First-principles data

HSE06 gives iron at the copper position in delafossite copper(I) aluminate (space group R3̄m, no. 166) (doped with 14.3% iron) (remark: doubtful) a calculated width of the largest electronic gap close to E_F of 2.057 eV.
SOGGA predicts that KNaTc2Cl12 (space group R-3m) has a density of states within about 0.4 eV of the Fermi energy of 0.860 states/eV per atom.
r2SCAN gives Hf₃Zr₃CoSb₂ (space group P6̄2m, no. 189) a formation energy from the elements of -0.61 eV/atom.
PBEsol gives a neutral Co-on-Si antisite (site 3 of 5) in CoNi4Si10 (space group C2/m) (45-atom cell, from the pure elements) a formation energy of 0.74 eV.
r2SCAN gives Rb₂LiAlF₆ (space group P3̄m1, no. 164) a calculated band gap E_g of 8.14 eV.
PBEsol gives cadmium at the aluminum position (7-fold site) in LaAl₃Ge₂ (space group P6₃/mmc, no. 194) (1 out of 18) a substitution energy of 0.38 eV.
optB88-vdW predicts that Y₂Pt₃Cu (space group P6₃/mmc, no. 194) has a density of states within about 0.4 eV of the Fermi energy of 0.428 states/eV per atom.
r2SCAN predicts that Ti₂Co₃Pt₃ (space group R3̄m, no. 166) (remark: doubtful) has a mass per unit volume of 13.11 g/cc, an average nearest-neighbour interatomic distance of 2.672 angstrom, an a of 5.368 angstrom, a c-axis length of 13.06 angstrom and an average nearest-neighbor distance around Pt (CN = 12) of 2.678 angstrom.
r2SCAN gives a (100)-oriented NaAgN₂O₄ surface (space group Fdd2, no. 43) (3.8 Å thin film) (remark: doubtful: it includes the strain energy of another functional's geometry) a surface energy σ of 0.16 J/m².
PBEsol gives a (010)-oriented Pd₂B surface (space group Pnnm, no. 58) (7.6 Å thin film) a work function φ of 4.67 eV.
PBEsol gives a neutral rhodium-site vacancy in perovskite-type TbRh₃B (35-atom supercell, referenced to the pure elements) a formation energy of 1.25 eV.
PET-MAD-S 1.6 (machine-learned potential) predicts that ScNbC₂ (space group P6₃/mmc, no. 194) has an average volume per atom of 11.9 A^3/atom.
HSE12s predicts that the (010) surface of SrAgAl2Si (space group Imm2) (8.8 Å film) has a calculated band gap E_g of 0.00 eV.
r²SCAN+SOC gives InGa3AsSb3 (space group Cm) a density of states within about 0.4 eV of the Fermi energy of 0.380 states/eV per atom.
PBEsol+SOC predicts that tantalum at the lead position in rocksalt lead(II) selenide (1 out of 16) has a highest spin magnetic moment among all atomic sites of 0.547 μB and a largest absolute orbital contribution to an atom's magnetic moment of 0.382 μB.
HSE06 gives a neutral scandium antisite on the tin site (5-fold site) in Ba₂ScPd₄Sn₃ (space group P4̄m2, no. 115) (30-atom supercell, referenced to the pure elements) (remark: doubtful: it includes the strain energy of another functional's geometry) a formation energy of 0.49 eV.
r²SCAN+SOC gives a (100)-oriented Sc₂Pd₂Sn surface (space group P4/mbm, no. 127) (11.2 Å thin film) a work function φ of 3.37 eV.
HSE06 gives a (111)-oriented L12 MnPd₃ surface (11.1 Å thin film) a calculated band gap E_g of 0.00 eV.
r²SCAN+SOC gives the (110) surface of Pd5Au4Bi (space group P4/mmm) (7.1 Å film) a calculated band gap E_g of 0.00 eV.
r2SCAN predicts that lithium at the copper position in CaLaCuTe₃ (space group Cmcm, no. 63) (1 out of 6) has a substitution energy of -1.50 eV.
PBEsol gives a neutral nitrogen-site vacancy in CrZrCN (space group R3m, no. 160) (28-atom supercell, referenced to the pure elements) (remark: not the ground state) a formation energy of 1.71 eV.
EV93 predicts that a neutral Al vacancy (site 1 of 5) in Al5PAs2Sb2 (space group R3m) (40-atom cell) has a calculated width of the largest electronic gap close to E_F of 0.811 eV and a calculated gap between the highest occupied and lowest unoccupied levels of 0.000 eV.
r²SCAN+SOC predicts that a neutral gold-site vacancy (next to 7 Au, 1 Ba and 6 Pd) in BaPd₅Au₇ (space group C2, no. 5) (26-atom supercell, referenced to the pure elements) (remark: doubtful: it includes the strain energy of another functional's geometry) has a formation energy of 1.00 eV.
HSE06 gives a neutral Na-on-Bi antisite in NaSc2BiO6 (space group R3) (40-atom cell, from the pure elements) (remark: doubtful: it includes the strain energy of another functional's geometry) a formation energy of 6.26 eV.